Simulation summary

* InAsP (87.5% P)/InP interface grown on GaAs0.5Sb0.5(001): HSE06 + SOC conduction band step from the first layer to the second layer 0.056 eV, valence band step from the second layer to the first layer 0.096 eV, computed band gap of the first layer 1.235 eV, computed band gap of the second layer 1.387 eV
* MoNi3 deposited on Si (100): r2SCAN with HSE06 band edges (remark: this method failed its lab check) n-type barrier height 0.47 eV, p-type barrier height 0.65 eV